[PBEsol+U] U2O2Te in I4/mmm: maximum atom-resolved spin moment = 2.718 μ_B
[r²SCAN] UZr2O6 in C2/m: maximum atom-resolved spin moment = 1.996 μ_B
[GGA-PBEsol] MnZrO3 in R3c, -0.75% biaxial strain in the (0001) plane: maximum atom-resolved spin moment = 4.263 μ_B, strain energy = 1.278 meV/atom, avg. in-plane stress (+ = tension) = -2.057 GPa
[GGA-PBEsol] Pd2CrTe4 in C2/m, spins up-up-down-down: maximum atom-resolved spin moment = 2.626 μ_B, total energy with respect to the solution started from parallel spins = 13.12 meV per Cr atom, electronic density of states near the Fermi level (within about 0.4 eV) = 0.616 states/eV per atom
[HSE] Cr4ZrSe8 in P-3m1: maximum atom-resolved spin moment = 3.066 μ_B
[vdW-DF-cx] CuSnO2 in C2/m: maximum atom-resolved spin moment = 0.469 μ_B
[r²SCAN] CuBa2Fe2N3 in C2/c: maximum atom-resolved spin moment = 2.829 μ_B
[HSE] Mn5Pt in Cmmm, +2.25% shear strain between [001] and [100] (remark: doubtful: the result may have an error that comes from the set-up or the analysis): maximum atom-resolved spin moment = 3.983 μ_B
[HSE] KTiTe2 in R3m: maximum atom-resolved spin moment = 1.001 μ_B
[r²SCAN] BiVCl6 in R-3, +1% uniaxial strain along [0001]: maximum atom-resolved spin moment = 1.862 μ_B, strain energy = 0.272 meV/atom, longitudinal stress in uniaxial tension (+) or compression (−) = 0.418 GPa
[r²SCAN] In2RuAlO6 in R-3: maximum atom-resolved spin moment = 0.825 μ_B
[r2SCAN+rVV10] CsVCl3 in P63/mmc (remark: doubtful: the run may have ended in a false, metastable or unconverged electronic or spin state): maximum atom-resolved spin moment = 1.993 μ_B; vs expt.: ordered moment 1.9 μB (CsNiCl3 type, single crystal, for V, extrapolated to 0 K)
[HSEsol] YInRu2O7 in Imma (remark: not the ground state): maximum atom-resolved spin moment = 1.659 μ_B
[DFT-LDA] Ca2IrAlO6 in C2/m, on the lattice of Ca2IrGaO6: maximum atom-resolved spin moment = 0.000 μ_B
[HSE] MnHgF2 in C2/m, +3% biaxial strain in the (001) plane, other dimensions held: maximum atom-resolved spin moment = 4.652 μ_B
[HSE] SrCo2O3 in Cmmm (remark: doubtful): maximum atom-resolved spin moment = 0.936 μ_B